DFT results

## a-InGaZnO4 terminated by OH at an areal density of 6.9 nm⁻², band of the bend of OH bonded to Ga and In (one mode per cell) at the reacting site before the step O-H* + SiH3(NiPr2) → O-SiH3* + HNiPr2, 1.2 nm² supercell
DFT-PBEsol results
remark: not checked against measurements; one small patch, and a learned potential made the glass; rough, from few k-points
per-cell infrared absorption intensity summed over x and y in the surface plane: 140 km/mol

## β-Si3N4(0001) functionalized with NH2 at 6.0/nm² and NH at 6.0/nm², band of the N-C stretch of CH2 bonded to C and N (mixed with the C-C stretch of CH3 bonded to C; rock of CH3 bonded to C; the lower in wavenumber of 2 such; one mode per cell) at the reacting site before the step N-Hf(NH2)(NEtMe)2* + NH3 → N-Hf(NH2)2(NEtMe)* + HNEtMe (earlier: Hf(NEtMe)4 binds at N-H and loses NEtMe as HNEtMe, then NH3 replaces the grafted group's NEtMe with NH2, releasing HNEtMe), 1.5 nm² supercell
DFT-PBEsol results
remark: not checked against measurements
integrated IR absorption intensity per cell, polarised along the surface normal: 1.3 km/mol

## a-SiO2 terminated by OH at an areal density of 4.1 nm⁻², band of the umbrella of CH3 bonded to Si (mixed with the twist of CH2 bonded to C and N; 3 modes per cell) at the reacting site after the step O-H* + SiMe3(NC4H8) → O-SiMe2(NC4H8)* + CH4, 1.5 nm² supercell
rev-vdW-DF2 results
remark: not checked against measurements; one small patch, and a learned potential made the glass; the product may have lower forms
integrated IR absorption intensity per cell, polarised along the surface normal: 38 km/mol

## clean, adatom-reconstructed silicon(111)-2×2 surface, band of the Si-Si stretch of SiH2 bonded to two Si (mixed with the Si-Si stretch of SiH3 bonded to Si; one mode per cell) at the reacting site after the step Si2H6(g) → Si2H5* + H* (at an adatom and the nearest rest atom (bare Si and bare Si)), 1.5 nm² supercell
r2SCAN+rVV10 results
remark: not checked against measurements; the product may have lower forms
integrated IR absorption intensity per cell, polarised along the surface normal: 0.0 km/mol

## bare (110)-oriented Mo, band of the antisymmetric deformation of CH3 bonded to Ga and Mo (the lower in wavenumber of 2 such; one mode per cell) at the reacting site after the step GaMe3 → GaMe2* + Me*, 1.1 nm² supercell
DFT-PBEsol results
remark: not checked against measurements; the product may have lower forms
integrated IR absorption intensity per cell, polarised along the surface normal: 0.0 km/mol

## hydroxylated m-HfO2(-111) with 2.3 terminal and 2.3 bridging OH groups per nm², band of the umbrella of CH3 bonded to S (one mode per cell) at the reacting site after the step OH* + MeSO3H → O3SMe* + H2O, 1.3 nm² supercell
r2SCAN+rVV10 results
remark: not checked against measurements; the product may have lower forms
integrated IR absorption intensity per cell, polarised along the surface normal: 14 km/mol

## bare (0001)-oriented Ru, band of the up-and-down vibration of H bonded to three Ru (one mode per cell) at the reacting site before the step Cl* + H* → HCl (earlier: HCl dissociates at a bond to H), 1.0 nm² supercell
DFT-PBEsol results
remark: not checked against measurements
integrated IR absorption intensity per cell, polarised along the surface normal: 0.1 km/mol